Calculated properties

Crystal & Symmetry & System & Theory & Remark & Result \\
\hline
Si & - & carbon–hydrogen defect pair (C_i–H_i), charge 0, spin 1/2, about C1 symmetry, nucleus: Si with 4 Si at 2.33 to 2.36 Å, 3.69 Å from the atom with the most spin & DD-PBE0 on HSE06 geometries & - & net spin on the atom (in its Voronoi cell) 0.029 electrons \\
disordered RuO2 layer on Ru(0001), with 3.8 OH per nm² (a model of ruthenium's native oxide) & - & reaction O-H* + Hf(NMe2)4 → O-Hf(NMe2)3* + HNMe2 (Hf(NMe2)4 = tetrakis(dimethylamido)hafnium), slab cell with a surface area of 1.57 nm² & r2SCAN+rVV10 & one patch of a glass that a learned potential made & Bader charge of the reacting O atom at the transition state -0.95 e; Bader charge of the reacting H atom at the transition state 0.39 e; Bader charge of the reacting Hf atom at the transition state 2.59 e; Bader charge of the reacting N atom at the transition state -1.12 e \\
4H-SiC & P63mc & vacancy on Si's site, 4H polytype, quasi-cubic (k) Si site, charge +2, no free-carrier scattering, 1e20 defects/cm³, averaged over directions & PBEsol (partly with r2SCAN force constants) + T-matrix and Boltzmann transport & the same calculation in r2SCAN missed its lab check on dopants that give free carriers; the defect's scattering is probably a little low; the change in the bonds probably reaches beyond the atoms calculated; rough, as its electronic state depends on the k-points; a lower structure may have been missed; this charge state may not be the stable one; sensitive to a small gap between the defect's levels & lattice thermal conductivity at 200 K 200 W/(m K); lattice thermal conductivity at 400 K 101 W/(m K); lattice thermal conductivity at 600 K 72.9 W/(m K) \\
otherwise H-passivated Ge(001)-2×1 surface & - & reaction Si2H6(g) → SiH3* + SiH3* (dissociative adsorption; SiH3 goes to the Ge atom and SiH3 to the Sn atom) at the two atoms of one dimer (bare Ge and bare Sn), lateral cell area of 2.56 nm² & r2SCAN+rVV10 & - & length of the new Si-Ge bond in the product 2.37 Å; length of the new Si-Sn bond in the product 2.58 Å \\